Relaxed structures from a DFT study of these cases:
- an O vacancy with added H near the interface of Al2O3 on GaN(0001)
- an O vacancy near the interface of Al2O3 on GaN(0001)

They can include metastable forms and reference structures, such as a clean host or a free molecule. Learned potentials proposed many of the starting structures, and made any amorphous part.

A periodic cell (Al52Ga75H5N75O78, charge -1), relaxed in r2SCAN:
285
Lattice="11.4785 0 0 -0.4415 11.47 0 -0.3313 -0.3754 23.6772" pbc="T T T"
N 7.811 5.454 0.037
N 8.742 2.428 0.133
N 2.507 4.009 0.086
N 0.877 10.234 0.052
N 6.552 0.18 0.247
N 0.307 1.73 0.209
N 10.9 4.888 0.166
N 4.761 6.254 0.162
N 1.8 7.034 0.245
N 6.9 8.544 0.162
N 3.916 9.386 0.196
N 9.166 10.776 0.319
Ga 0.362 8.368 0.579
Ga 5.175 1.497 0.677
Ga 2.148 2.198 0.701
Ga 7.347 3.711 0.683
Ga 4.3 4.471 0.748
Ga 10.452 3.068 0.784
Ga 1.213 5.276 0.804
Ga 9.443 6.172 0.835
Ga 6.541 6.732 0.772
Ga 3.529 7.585 0.825
Ga 5.673 9.841 0.837
Ga 2.585 10.672 0.763
Ga 10.965 11.341 0.801
Ga 8.331 0.674 0.862
Ga 8.692 8.828 0.895
N 0.337 8.327 2.639
N 5.19 1.444 2.674
N 2.113 2.204 2.678
N 10.501 2.979 2.734
N 7.395 3.725 2.687
N 4.306 4.49 2.716
N 1.227 5.265 2.748
N 6.526 6.78 2.741
N 2.556 10.63 2.725
N 10.953 11.383 2.747
N 8.294 0.687 2.789
N 9.608 6.012 2.789
N 3.449 7.571 2.763
N 8.726 9.079 2.826
N 5.655 9.858 2.777
Ga 3.433 0.942 3.348
Ga 5.639 3.217 3.337
Ga 1.656 7.068 3.339
Ga 0.791 10.089 3.344
Ga 6.513 0.186 3.372
Ga 0.353 1.698 3.356
Ga 8.729 2.482 3.372
Ga 2.545 3.981 3.356
Ga 10.942 4.754 3.384
Ga 7.836 5.496 3.372
Ga 4.759 6.272 3.363
Ga 10.079 7.805 3.376
Ga 6.959 8.562 3.407
Ga 3.876 9.362 3.377
Ga 9.184 10.87 3.382
N 6.52 0.18 5.325
N 3.425 0.937 5.311
N 0.349 1.69 5.32
N 8.741 2.466 5.334
N 5.643 3.222 5.302
N 2.541 3.982 5.321
N 10.946 4.744 5.347
N 7.846 5.512 5.327
N 4.758 6.285 5.319
N 1.661 7.047 5.313
N 10.074 7.805 5.338
N 3.871 9.355 5.331
N 0.785 10.094 5.315
N 9.187 10.875 5.344
N 6.967 8.582 5.356
Ga 4.314 4.496 5.927
Ga 3.426 7.564 5.939
Ga -0.082 -0.094 5.973
Ga 8.294 0.675 5.96
Ga 5.188 1.444 5.951
Ga 2.103 2.201 5.972
Ga 10.512 2.959 5.977
Ga 7.408 3.732 5.956
Ga 1.227 5.266 5.973
Ga 9.615 6.022 5.958
Ga 6.529 6.791 5.954
Ga 0.35 8.32 5.978
Ga 8.752 9.085 5.965
Ga 5.637 9.867 5.961
Ga 2.539 10.624 5.959
N -0.071 -0.103 7.939
N 8.295 0.663 7.917
N 5.176 1.446 7.9
N 2.097 2.196 7.937
N 10.52 2.946 7.944
N 7.415 3.733 7.909
N 4.314 4.506 7.874
N 9.609 6.016 7.916
N 6.541 6.809 7.901
N 3.424 7.568 7.896
N 0.35 8.308 7.937
N 8.767 9.083 7.922
N 5.633 9.877 7.911
N 2.532 10.624 7.917
N 1.219 5.259 7.954
Ga 8.739 2.445 8.541
Ga 5.634 3.229 8.506
Ga 2.57 3.976 8.539
Ga 4.767 6.297 8.486
Ga 6.98 8.612 8.514
Ga 3.862 9.359 8.533
Ga 6.513 0.198 8.556
Ga 3.422 0.925 8.579
Ga 0.35 1.661 8.623
Ga 10.907 4.745 8.573
Ga 7.845 5.523 8.556
Ga 1.678 7.052 8.572
Ga 10.069 7.783 8.581
Ga 0.792 10.078 8.607
Ga 9.198 10.872 8.571
N 5.631 3.251 10.433
N 4.781 6.317 10.411
N 6.989 8.662 10.448
N 6.487 0.246 10.506
N 3.4 0.92 10.538
N 8.741 2.447 10.481
N 2.6 3.972 10.503
N 7.816 5.529 10.521
N 10.072 7.747 10.538
N 3.853 9.371 10.478
N 9.22 10.88 10.521
N 0.347 1.628 10.624
N 10.877 4.739 10.553
N 1.698 7.026 10.559
N 0.803 10.014 10.575
Ga 7.393 3.715 11.048
Ga 1.225 5.213 11.003
Ga 10.477 2.923 11.139
Ga 4.376 4.554 11.069
Ga 6.512 6.865 11.069
Ga 3.49 7.584 11.087
Ga 8.775 9.104 11.09
Ga 5.632 9.918 11.061
Ga 8.283 0.662 11.175
Ga 5.146 1.518 11.171
Ga 2.123 2.209 11.201
Ga 2.539 10.607 11.206
Ga 9.537 6.015 11.276
Ga 0.34 8.233 11.254
Ga -0.51 11.264 11.295
H 8.318 0.601 12.708
O 1.107 5.029 12.835
O 6.584 7.38 12.834
O 4.787 1.94 12.944
O 7.315 3.365 12.872
O 4.769 4.778 12.914
O 3.879 7.505 12.89
O 9.073 8.955 12.92
O 5.332 9.992 12.878
O 1.838 2.455 13.04
O 10.396 3 13.077
O 9.038 6.126 13.136
O -0.249 10.697 13.089
O 2.556 10.83 13.092
O 0.227 7.849 13.164
Al 5.602 3.31 13.745
Al 8.142 7.665 13.667
Al 0.51 3.59 13.791
Al 5.296 8.378 13.811
Al 8.727 2.9 13.88
Al 4.024 6.064 13.921
Al 0.839 6.375 13.943
Al 4.163 10.888 13.944
Al 10.566 9.193 14.074
Al 1.128 11.137 14.303
Al 2.846 2.402 14.524
O 8.649 1.328 14.743
O -0.285 5.221 14.825
O 2.426 6.197 14.766
Al 9.343 5.733 14.923
O 6.963 8.619 14.852
O 5.531 0.469 15.011
O 4.12 3.601 14.997
O 4.25 9.415 14.977
O 5.082 6.855 15.06
O 9.649 7.625 15.102
O 3.042 0.745 15.216
O 0.41 0.789 15.154
O 6.647 2.975 15.225
O 8.972 4.013 15.177
O 0.704 9.63 15.238
O 9.437 10.242 15.21
Al 10.139 0.497 15.361
O 1.362 3.143 15.355
Al 7.021 1.171 15.59
O 7.522 5.938 15.644
Al 7.96 9.633 15.946
Al 6.498 7.315 16.132
Al 7.46 4.217 16.29
Al 4.497 0.843 16.505
Al 2.415 6.494 16.518
Al 0.623 1.965 16.63
Al -0.159 5.052 16.636
O 7.255 11.092 16.556
Al 4.351 3.967 16.731
Al 4.063 9.156 16.671
O 10.321 1.424 16.836
O 2.573 8.222 16.841
O 9.725 5.814 16.934
O 0.739 6.489 16.899
Al 0.965 9.113 16.902
Al 9.616 7.602 17.043
O 7.963 8.26 17.077
O 6.151 1.439 17.205
O 3.817 2.372 17.283
O 5.929 4.526 17.375
O 3.233 5.216 17.411
O 5.321 8.051 17.352
O 10.753 8.907 17.445
O -0.016 3.533 17.498
O 3.975 10.756 17.456
O 8.51 3.801 17.761
Al 9.571 2.444 18.029
Al 7.15 0.368 18.08
O 1.504 1.379 18.095
O 1.552 9.867 18.476
Al 9.069 5.337 18.682
O 8.497 1.182 18.768
Al 3.323 2.335 18.983
O 9.672 7.191 18.983
Al 5.072 7.69 19.08
Al 10.271 9.317 19.142
Al 1.529 -0.009 19.209
Al 5.903 4.649 19.221
O 2.132 3.677 19.345
O 5.897 10.808 19.252
O -0.634 11.029 19.312
Al 0.308 3.469 19.398
O 10.722 4.958 19.404
Al 2.932 5.324 19.382
O 4.653 6.018 19.417
O 3.74 8.823 19.416
O 8.67 10.12 19.359
Al 4.084 10.661 19.364
O 10.568 2.19 19.508
O 1.69 6.643 19.456
O 3.406 0.619 19.587
Al 9.857 0.498 19.707
O 4.818 3.275 19.665
O 7.554 5.207 19.696
Al 1.928 8.451 19.661
Al -0.2 6.658 19.827
O 6.509 8.113 19.936
Al 7.1 9.717 19.899
O 0.107 8.474 20.047
H 8.353 7.11 20.703
O 1.59 -0.237 21.124
O 0.526 3.62 21.324
O 3.056 5.132 21.301
O 3.978 10.635 21.325
O 9.317 0.618 21.437
O 6.729 2.077 21.357
O 3.405 2.303 21.541
O 5.817 4.773 21.504
O 2.032 8.693 21.47
Al 5.245 2.948 21.564
O 8.973 3.829 21.598
O 10.848 6.273 21.551
Al 3.173 0.477 21.686
Al 7.631 5.131 21.705
N 8.19 6.979 21.707
O 4.826 7.652 21.728
O 10.083 9.341 21.728
O 7.213 9.799 21.659
Al 0.487 9.655 21.82
Al 8.344 2.118 21.921
Al 2.227 3.651 21.878
Al 6.656 8.086 21.934
Al 10.603 4.527 21.96
Al 4.492 5.902 21.978
Al 3.665 9.016 22.02
Al 8.768 10.455 22.175
Al 9.9 7.566 22.4
H 6.258 -0.233 22.903
H -0.046 1.326 22.864
H 1.471 6.642 22.902
N 3.12 0.55 23.656
N 5.254 2.87 23.651

A periodic cell (Al52Ga75H5N75O78, charge +3), relaxed in r2SCAN:
285
Lattice="11.4785 0 0 -0.4415 11.47 0 -0.3313 -0.3754 23.6772" pbc="T T T"
N 2.535 4.003 0.038
N 0.791 10.121 0.024
N 8.726 2.468 0.104
N 10.931 4.785 0.06
N 6.529 0.209 0.217
N 0.311 1.711 0.175
N 4.717 6.269 0.178
N 1.646 7.071 0.234
N 6.945 8.595 0.185
N 3.891 9.377 0.175
N 10.055 7.877 0.304
N 9.152 10.89 0.265
Ga 5.094 1.459 0.687
Ga 2.138 2.203 0.692
Ga 2.532 10.649 0.744
Ga 10.47 3.017 0.783
Ga 7.232 3.379 0.818
Ga 4.284 4.466 0.778
Ga 1.267 5.225 0.767
Ga 3.401 7.613 0.818
Ga 0.377 8.435 0.849
Ga 5.618 9.91 0.841
Ga 10.961 11.362 0.795
Ga 8.306 0.689 0.861
Ga 8.683 9.122 0.927
Ga 10.026 6.134 0.982
Ga 6.204 7.074 0.98
N 5.173 1.456 2.663
N 2.1 2.214 2.658
N 10.491 2.987 2.718
N 7.385 3.743 2.677
N 4.287 4.504 2.722
N 1.207 5.274 2.711
N 3.423 7.574 2.747
N 2.532 10.634 2.701
N 10.942 11.387 2.731
N 8.276 0.707 2.774
N 9.619 6.036 2.789
N 6.503 6.814 2.791
N 0.343 8.346 2.769
N 8.713 9.111 2.829
N 5.635 9.874 2.765
Ga 6.493 0.205 3.397
Ga 3.413 0.946 3.359
Ga 0.352 1.701 3.371
Ga 8.742 2.479 3.412
Ga 5.592 3.222 3.378
Ga 2.524 3.978 3.376
Ga 10.961 4.727 3.444
Ga 7.831 5.514 3.378
Ga 4.701 6.27 3.424
Ga 1.655 7.052 3.409
Ga 3.851 9.373 3.396
Ga 0.791 10.135 3.42
Ga 9.179 10.911 3.43
Ga 10.059 7.862 3.457
Ga 6.954 8.632 3.473
N 6.509 0.191 5.325
N 3.414 0.944 5.301
N 0.336 1.699 5.313
N 8.729 2.478 5.335
N 5.634 3.233 5.303
N 2.526 3.991 5.317
N 7.84 5.525 5.3
N 4.744 6.297 5.336
N 1.652 7.047 5.339
N 3.857 9.363 5.328
N 0.773 10.113 5.346
N 10.935 4.754 5.357
N 10.052 7.819 5.367
N 6.956 8.602 5.377
N 9.173 10.893 5.356
Ga 11.383 -0.077 6.013
Ga 8.275 0.686 5.995
Ga 5.173 1.45 5.972
Ga 2.092 2.205 5.989
Ga 10.503 2.963 6.006
Ga 7.396 3.745 5.978
Ga 4.298 4.501 5.956
Ga 1.221 5.269 6.016
Ga 9.601 6.03 5.994
Ga 6.521 6.804 5.978
Ga 3.415 7.581 5.98
Ga 0.344 8.331 6.016
Ga 8.737 9.11 6.019
Ga 5.616 9.884 5.996
Ga 2.532 10.637 5.992
N 8.282 0.672 7.93
N 5.166 1.452 7.901
N 2.087 2.199 7.933
N 10.509 2.954 7.943
N 7.404 3.743 7.909
N 4.308 4.512 7.879
N 9.596 6.022 7.923
N 6.535 6.818 7.902
N 3.417 7.577 7.908
N 0.341 8.313 7.95
N 8.756 9.097 7.945
N 5.623 9.889 7.924
N 2.522 10.627 7.925
N -0.086 -0.097 7.95
N 1.21 5.264 7.963
Ga 5.625 3.231 8.524
Ga 2.564 3.978 8.548
Ga 4.76 6.305 8.502
Ga 6.968 8.621 8.541
Ga 6.501 0.211 8.586
Ga 3.414 0.928 8.588
Ga 0.336 1.665 8.633
Ga 8.73 2.454 8.558
Ga 10.897 4.75 8.592
Ga 7.833 5.531 8.577
Ga 1.671 7.059 8.595
Ga 10.058 7.791 8.602
Ga 3.853 9.367 8.558
Ga 0.779 10.086 8.629
Ga 9.187 10.887 8.606
N 5.622 3.243 10.445
N 4.776 6.323 10.414
N 6.474 0.262 10.529
N 3.39 0.913 10.531
N 8.738 2.454 10.483
N 2.6 3.972 10.493
N 7.806 5.532 10.527
N 10.061 7.755 10.542
N 6.98 8.668 10.464
N 3.849 9.376 10.485
N 9.208 10.892 10.544
N 0.33 1.627 10.608
N 10.874 4.743 10.554
N 1.697 7.027 10.564
N 0.789 10.018 10.583
Ga 7.389 3.716 11.048
Ga 1.225 5.211 10.998
Ga 10.476 2.926 11.142
Ga 4.373 4.559 11.064
Ga 6.503 6.868 11.084
Ga 3.488 7.591 11.095
Ga 8.768 9.113 11.104
Ga 5.624 9.928 11.075
Ga 8.273 0.677 11.198
Ga 5.114 1.52 11.185
Ga 2.107 2.202 11.155
Ga 2.527 10.6 11.211
Ga 9.534 6.02 11.266
Ga 0.334 8.233 11.252
Ga -0.516 11.27 11.317
H 8.319 0.635 12.731
O 1.139 5.004 12.825
O 6.584 7.382 12.849
O 7.32 3.325 12.86
O 4.831 4.796 12.891
O 3.905 7.522 12.891
O 9.08 8.97 12.931
O 5.333 10.017 12.885
O 4.676 1.976 12.974
O 1.826 2.397 12.983
O 10.425 2.989 13.078
O 9.041 6.136 13.118
O 0.232 7.836 13.144
O -0.246 10.709 13.116
O 2.553 10.799 13.084
Al 5.625 3.316 13.724
Al 8.148 7.674 13.656
Al 0.57 3.547 13.76
Al 5.307 8.409 13.802
Al 8.754 2.879 13.866
Al 4.081 6.07 13.892
Al 0.887 6.373 13.903
Al 4.149 10.906 13.957
Al 10.585 9.191 14.068
Al 2.971 2.321 14.348
Al 1.153 11.078 14.324
O 2.477 6.178 14.726
O 8.703 1.327 14.772
O -0.241 5.254 14.821
O 4.133 3.591 14.93
Al 9.395 5.731 14.862
O 6.976 8.625 14.855
O 5.586 0.471 14.99
O 4.274 9.43 14.981
O 8.983 4.036 15.135
O 5.086 6.852 15.094
O 9.652 7.621 15.085
O 0.496 0.731 15.244
O 3.13 0.691 15.164
O 6.678 2.959 15.192
O 0.725 9.539 15.226
O 9.473 10.253 15.243
O 1.45 3.106 15.293
Al 10.211 0.511 15.38
Al 7.063 1.174 15.577
O 7.582 5.969 15.691
Al 7.97 9.659 15.923
Al 6.518 7.33 16.123
Al 7.471 4.226 16.208
Al 2.528 6.534 16.446
Al 4.539 0.844 16.469
Al 0.704 2.037 16.602
Al 4.265 3.948 16.633
Al -0.034 5.176 16.599
O 7.255 11.092 16.562
Al 4.132 9.191 16.667
O 10.389 1.569 16.8
O 0.807 6.706 16.77
O 2.7 8.217 16.882
Al 0.98 8.889 16.85
O 9.832 5.85 16.969
Al 9.601 7.628 16.952
O 7.982 8.307 17.094
O 6.165 1.459 17.202
O 3.808 2.359 17.243
O 5.862 4.519 17.213
O 3.182 5.196 17.406
O 5.378 8.08 17.375
O 10.756 8.863 17.442
O 0.192 3.699 17.511
O 4.018 10.774 17.479
O 8.514 3.827 17.715
Al 9.489 2.424 18.001
Al 7.118 0.343 18.066
O 1.54 1.449 18.162
O 1.548 9.803 18.453
Al 9.107 5.368 18.592
O 8.484 1.147 18.746
Al 3.225 2.28 18.896
Al 5.808 4.619 18.964
O 9.657 7.163 19.07
Al 5.089 7.677 19.065
Al 10.293 9.333 19.084
Al 1.548 -0.052 19.162
Al 0.32 3.455 19.349
O 5.924 10.761 19.267
O -0.624 11.049 19.256
O 2.158 3.667 19.44
Al 2.914 5.324 19.357
O 4.652 5.998 19.398
O 1.633 6.625 19.441
O 8.713 10.113 19.439
Al 4.106 10.647 19.362
O 10.53 2.222 19.456
O 7.446 5.232 19.466
O 3.764 8.8 19.482
O 3.399 0.591 19.603
O 4.822 3.286 19.631
O 10.646 4.913 19.57
Al 1.937 8.438 19.637
Al 9.87 0.509 19.674
Al -0.22 6.673 19.839
Al 7.129 9.651 19.865
O 6.529 8.041 19.974
O 0.091 8.512 20.085
O 1.575 -0.292 21.118
Al 7.561 5.051 21.192
O 6.699 2.038 21.338
O 0.514 3.574 21.32
O 3.07 5.146 21.307
O 3.984 10.626 21.341
O 9.322 0.64 21.417
Al 5.222 2.926 21.457
O 2.021 8.627 21.472
Al 3.162 0.455 21.64
O 3.442 2.283 21.558
O 8.865 3.864 21.573
O 5.867 4.728 21.649
O 10.841 6.338 21.595
Al 0.472 9.59 21.742
O 7.231 9.725 21.653
Al 2.238 3.632 21.789
Al 10.577 4.53 21.781
O 4.818 7.626 21.772
O 10.025 9.247 21.777
Al 8.31 2.105 21.879
Al 6.591 8.053 21.887
Al 4.508 5.878 21.976
N 7.944 6.697 21.965
Al 3.648 9 21.979
Al 9.656 7.517 22.13
Al 8.759 10.466 22.112
H -0.04 1.321 22.831
H 6.219 -0.202 22.872
H 1.31 6.738 22.89
H 7.881 6.501 22.964
N 3.065 0.521 23.635
N 5.233 2.868 23.67

A periodic cell (Al52Ga75H5N75O78, charge +3), relaxed in r2SCAN:
285
Lattice="11.4785 0 0 -0.4415 11.47 0 -0.3313 -0.3754 23.6772" pbc="T T T"
N 0.807 10.129 0.025
N 8.732 2.474 0.092
N 2.539 4.024 0.056
N 10.927 4.8 0.071
N 4.766 6.295 0.13
N 6.534 0.228 0.227
N 0.321 1.722 0.172
N 1.675 7.081 0.233
N 3.92 9.386 0.163
N 10.101 7.91 0.34
N 6.954 8.65 0.337
N 9.156 10.889 0.269
Ga 5.105 1.483 0.689
Ga 2.147 2.215 0.696
Ga 2.548 10.655 0.735
Ga 10.474 3.027 0.777
Ga 7.247 3.4 0.805
Ga 4.301 4.497 0.761
Ga 1.258 5.248 0.776
Ga 3.438 7.618 0.805
Ga 10.972 11.369 0.788
Ga 8.317 0.7 0.86
Ga 9.956 6.153 0.936
Ga 0.404 8.44 0.859
Ga 5.615 9.945 0.889
Ga 6.266 7.039 0.98
Ga 8.731 9.126 0.974
N 5.184 1.473 2.663
N 2.112 2.224 2.658
N 10.502 2.996 2.712
N 7.396 3.752 2.669
N 4.301 4.523 2.708
N 1.218 5.287 2.715
N 3.443 7.584 2.737
N 2.546 10.644 2.695
N 10.955 11.398 2.727
N 8.289 0.716 2.775
N 9.621 6.044 2.772
N 6.521 6.814 2.802
N 0.368 8.358 2.781
N 5.637 9.896 2.801
N 8.737 9.123 2.865
Ga 6.506 0.226 3.408
Ga 3.425 0.956 3.356
Ga 0.363 1.713 3.367
Ga 8.754 2.49 3.406
Ga 5.603 3.239 3.371
Ga 2.537 3.992 3.368
Ga 10.966 4.743 3.429
Ga 7.848 5.519 3.383
Ga 4.717 6.282 3.424
Ga 1.676 7.063 3.409
Ga 3.856 9.383 3.404
Ga 0.804 10.148 3.421
Ga 9.197 10.926 3.439
Ga 10.082 7.861 3.456
Ga 6.966 8.641 3.472
N 6.521 0.205 5.333
N 3.425 0.954 5.3
N 0.348 1.71 5.311
N 8.743 2.489 5.33
N 5.644 3.245 5.297
N 2.539 4.001 5.31
N 10.946 4.764 5.349
N 7.854 5.532 5.303
N 4.755 6.307 5.336
N 1.668 7.056 5.34
N 3.863 9.372 5.334
N 0.786 10.126 5.349
N 10.069 7.824 5.368
N 6.969 8.61 5.378
N 9.19 10.906 5.363
Ga -0.08 -0.064 6.018
Ga 8.291 0.699 5.992
Ga 5.182 1.463 5.971
Ga 2.104 2.216 5.985
Ga 10.516 2.973 6.003
Ga 7.408 3.753 5.971
Ga 4.308 4.511 5.953
Ga 1.232 5.277 6.009
Ga 9.616 6.038 5.992
Ga 6.533 6.811 5.973
Ga 3.427 7.589 5.982
Ga 0.358 8.341 6.012
Ga 8.753 9.117 6.01
Ga 5.627 9.893 5.989
Ga 2.544 10.65 5.996
N 8.297 0.682 7.924
N 5.176 1.461 7.9
N 2.098 2.21 7.931
N 10.523 2.961 7.944
N 7.416 3.75 7.9
N 4.314 4.519 7.876
N 9.61 6.031 7.922
N 6.545 6.822 7.897
N 3.427 7.586 7.91
N 0.353 8.326 7.948
N 8.771 9.106 7.939
N 5.633 9.893 7.917
N 2.534 10.642 7.929
N -0.07 -0.083 7.957
N 1.221 5.27 7.961
Ga 5.638 3.242 8.515
Ga 4.77 6.31 8.496
Ga 6.982 8.626 8.525
Ga 6.516 0.215 8.566
Ga 3.422 0.944 8.594
Ga 0.356 1.679 8.643
Ga 8.74 2.464 8.552
Ga 2.572 3.983 8.553
Ga 10.908 4.757 8.588
Ga 7.845 5.536 8.568
Ga 1.679 7.066 8.588
Ga 10.071 7.8 8.597
Ga 3.863 9.377 8.555
Ga 0.793 10.097 8.629
Ga 9.199 10.896 8.598
N 5.637 3.256 10.43
N 4.782 6.325 10.408
N 6.996 8.667 10.446
N 6.499 0.252 10.502
N 3.4 0.934 10.54
N 8.743 2.462 10.477
N 2.603 3.976 10.504
N 7.817 5.537 10.515
N 10.074 7.762 10.54
N 3.855 9.384 10.486
N 9.22 10.899 10.537
N 0.352 1.643 10.63
N 10.881 4.75 10.551
N 1.698 7.037 10.559
N 0.803 10.03 10.585
Ga 1.231 5.222 10.994
Ga 5.643 9.924 11.049
Ga 10.479 2.934 11.133
Ga 7.395 3.726 11.051
Ga 4.38 4.559 11.057
Ga 6.512 6.869 11.06
Ga 3.489 7.592 11.079
Ga 8.777 9.119 11.09
Ga 8.284 0.682 11.182
Ga 5.156 1.516 11.157
Ga 2.127 2.219 11.214
Ga 0.344 8.248 11.25
Ga 2.54 10.622 11.21
Ga 9.54 6.025 11.258
Ga -0.508 11.282 11.308
H 8.328 0.66 12.717
O 1.126 5.034 12.823
O 6.58 7.378 12.823
O 4.829 1.874 12.94
O 7.32 3.363 12.87
O 4.777 4.756 12.897
O 3.873 7.492 12.878
O 9.077 8.973 12.921
O 5.36 9.988 12.863
O 1.818 2.458 13.06
O 10.395 2.997 13.066
O 9.031 6.136 13.11
O -0.248 10.72 13.106
O 2.562 10.857 13.093
O 0.234 7.871 13.159
Al 8.141 7.674 13.633
Al 5.602 3.28 13.709
Al 0.494 3.606 13.768
Al 5.286 8.368 13.774
Al 8.734 2.865 13.856
Al 4.022 6.042 13.892
Al 0.854 6.391 13.908
Al 4.191 10.899 13.89
Al 10.575 9.205 14.053
Al 1.14 11.15 14.304
Al 2.79 2.408 14.55
O 8.654 1.316 14.775
O -0.289 5.239 14.781
O 2.428 6.195 14.761
O 6.969 8.603 14.844
Al 9.35 5.717 14.861
O 4.229 9.409 14.925
O 5.52 0.439 15.022
O 4.079 3.595 14.952
O 5.082 6.827 15.036
O 9.667 7.606 15.084
O 0.413 0.795 15.179
O 3.007 0.766 15.248
O 6.629 2.945 15.207
O 8.986 3.995 15.152
O 0.73 9.645 15.246
O 9.451 10.22 15.237
Al 10.145 0.478 15.371
O 1.303 3.185 15.39
Al 7.011 1.154 15.584
O 7.554 5.923 15.639
Al 7.955 9.619 15.936
Al 6.499 7.287 16.068
Al 7.469 4.192 16.219
Al 4.48 0.829 16.477
Al 2.421 6.478 16.503
Al 0.6 1.955 16.639
Al -0.116 4.991 16.561
Al 4.053 9.159 16.601
O 7.235 11.061 16.564
Al 4.305 3.954 16.657
O 10.329 1.374 16.881
O 9.777 5.796 16.935
O 0.769 6.403 16.942
O 2.581 8.204 16.872
Al 0.995 9.129 16.893
Al 9.645 7.59 16.951
O 7.988 8.241 17.08
O 6.124 1.422 17.215
O 3.792 2.371 17.247
O 5.892 4.518 17.252
O 5.306 8.041 17.284
O 3.247 5.211 17.433
O 10.799 8.851 17.447
O -0.065 3.527 17.544
O 3.96 10.734 17.451
O 8.491 3.776 17.74
Al 9.54 2.412 18.026
Al 7.118 0.335 18.069
O 1.506 1.421 18.16
O 1.577 9.859 18.502
Al 9.114 5.321 18.573
O 8.464 1.144 18.776
Al 3.217 2.296 18.9
Al 5.834 4.604 19.014
O 9.663 7.178 19.018
Al 5.016 7.644 18.954
Al 10.277 9.286 19.103
Al 1.517 -0.027 19.226
Al 4.064 10.649 19.332
O 5.891 10.731 19.252
O -0.643 11.007 19.295
Al 0.285 3.431 19.395
O 2.113 3.674 19.381
Al 2.914 5.307 19.363
O 4.67 5.999 19.434
H 7.374 7.401 19.402
O 8.686 10.078 19.426
O 10.52 2.175 19.538
O 10.648 4.915 19.548
O 7.47 5.287 19.471
O 1.669 6.627 19.485
O 3.778 8.786 19.463
O 3.387 0.611 19.602
O 4.797 3.282 19.623
O 6.638 7.993 19.649
Al 9.844 0.475 19.688
Al 1.938 8.429 19.655
Al -0.209 6.658 19.83
Al 7.106 9.684 19.895
O 0.109 8.496 20.082
O 1.571 -0.282 21.138
Al 7.601 5.131 21.249
O 6.676 1.998 21.34
O 0.521 3.6 21.331
O 3.1 5.135 21.3
O 3.981 10.635 21.311
O 9.268 0.587 21.421
Al 5.223 2.925 21.461
O 2.055 8.645 21.473
Al 3.166 0.466 21.648
O 3.426 2.296 21.557
O 8.866 3.855 21.554
O 5.882 4.709 21.575
O 10.829 6.334 21.587
O 7.204 9.639 21.65
O 4.949 7.675 21.714
Al 2.241 3.651 21.83
Al 10.565 4.537 21.811
O 10.021 9.219 21.771
Al 0.47 9.577 21.754
Al 8.296 2.101 21.861
Al 4.564 5.899 21.91
N 7.948 6.727 21.972
Al 3.697 9.011 21.971
Al 8.752 10.421 22.124
Al 9.599 7.469 22.174
Al 6.684 8.001 22.181
H -0.027 1.329 22.827
H 6.215 -0.187 22.881
H 1.326 6.746 22.889
N 3.08 0.534 23.636
N 5.242 2.89 23.659
